First-principles data

| Compound | Symmetry | Method | Result |
|---|---|---|---|
| TlZnSbCl₆ | P312 | r²SCAN+rVV10 shifted to the HSE06 gap | direct optical absorption onset E_onset at 1 μm⁻¹ 3.86 eV; theoretical absorption onset relative to the band gap 0.05 eV; direct optical absorption onset E_onset at 10 μm⁻¹ 4.06 eV; direct absorption coefficient at 589 nm 0.00 per μm; η_max of an ideal 0.5 μm thick solar cell (direct transitions only) 0.1 % |
| Mg₂Cu₃Ge | P6₃/mmc | r²SCAN | formation energy per atom -0.21 eV per atom |
| cubic perovskite BaGeO₃ | - | r²SCAN | bulk-to-shear modulus ratio 1.38; longitudinal acoustic velocity 6.84 km s⁻¹; shear wave velocity 4.15 km s⁻¹; v_m 4.59 km s⁻¹; Debye temp. 596 K; minimum lattice thermal conductivity 1.6 W/m·K |
| KThSb₂Se₆ | P2₁/c | r²SCAN | electronic band gap at the r2SCAN level without SOC 0.85 eV |
| NaEu₂Se₃ | Immm | r²SCAN+rVV10 | magnetic moment 2.17 Bohr magnetons per atom |
| Cs₃PmSb₂O₆ | P3̄m1 | r²SCAN | average Cs Bader charge 0.82 e; average Pm Bader charge 2.26 e; average Sb Bader charge 1.70 e; average O Bader charge -1.35 e |
| La₃Ru | Pnma | r²SCAN | color coordinate L* 81; CIE 1976 a* coordinate -1; colour coordinate b* 2; C* value in CIELAB color space 2 |
| K₂VI₄Br₂ | C2/m | r²SCAN+U+rVV10 | saturation magnetisation μ_0M_s 0.037 T |
| YPtAl11 | C2/m | r²SCAN | bandgap calculated with spin–orbit coupling (SOC) 0.00 eV |
| BaMgAg₂In₂ | P3̄m1 | r²SCAN | interband contribution to ε_2 at 0.5 eV 24; interband contribution to ε_2 at 0.75 eV 38; interband contribution to ε_2 at 1 eV 20; interband contribution to ε_2 at 1.25 eV 13; interband contribution to ε_2 at 1.5 eV 16; interband contribution to ε_2 at 2 eV 14 |
| Rb₂HgSe | Fm3̄m | r²SCAN+rVV10 shifted to the HSE06 gap | direct optical absorption onset E_onset at 10 μm⁻¹ 2.86 eV; direct absorption coefficient at 589 nm 0.00 per μm; η_max of an ideal 0.5 μm thick solar cell (direct transitions only) 6.5 % |
| Er₃Ag₃Ga₈ | Immm | r²SCAN | Er 5d partial density of states at the Fermi level per eV per Er atom 0.37; Ag 4d partial density of states at the Fermi level per eV per Ag atom 0.046; Ga 4s partial density of states at the Fermi level per eV per Ga atom 0.028; Ga 4p partial density of states at the Fermi level per eV per Ga atom 0.12 |
| Ti₆GeN | R3̄m | r²SCAN | average Ti Bader charge 0.64 e; average Ge Bader charge -1.77 e; average N Bader charge -2.08 e |
| Cu2GeTe2S | Imm2 | r²SCAN | average imaginary part of the interband relative permittivity (800–2500 nm) 13 |
| K₃InCl₄ | Cmmm | r²SCAN+rVV10 shifted to the HSE06 gap | n(0) 1.72; clamped-ion dielectric permittivity ε(∞) 2.97; 589 nm refractive index 1.77; double refraction at long wavelengths 0.003; birefringence (λ = 589 nm) 0.002; Abbe number 22 |
| RbB₃O₅ | C2/c | r²SCAN | energy offset between the first and second valence bands 0.19 eV |